Computed values

r2SCAN+U, with Eu²⁺ and U = 5 eV run on Sr3EuO4 in Cmmm, U: 5, valence: 2 finished: E_g (r2SCAN+U, 4f electrons included) = 1.24 eV
r2SCAN+U, with Pr³⁺ and U = 5 eV run on Pr2Sn2O7 pyrochlore, U: 5, valence: 3 finished: E_g (r2SCAN+U, 4f electrons included) = 3.54 eV
r2SCAN+U, with Ho³⁺ and U = 5 eV run on HoClF2 in P4_2/mnm, U: 5, valence: 3 finished: E_g (r2SCAN+U, 4f electrons included) = 5.19 eV